formula; symmetry; system; theory; result
ordered Mg₀.₈Zn₀.₂Se; #160; (112̄0) face, 6.2 Å slab; HSE06; "mean distance to the nearest neighbour 2.485 Å; distance between the film's outermost nuclei 4.439 Å; shortest distance between two atoms 2.384 Å"
Ag₂AuIn₂Pd₂; #12; -; r2SCAN; "lattice constant a 9.286 Å; lattice constant b 4.160 Å; lattice constant c 6.473 Å; density 11.43 g/cm³; mean distance to the nearest neighbour 2.790 Å; β of the conventional cell 96.20 °"
ordered In₀.₅Al₀.₅P; #8; neutral phosphorus-on-indium antisite (site 1 of 3), vs. pure elements, 36 atoms/cell; r2SCAN; defect formation energy 2.5 eV
Ti3W4; Fmm2; (010) surface, 11.3 Å film; r2SCAN; surface energy 2.8 J/m²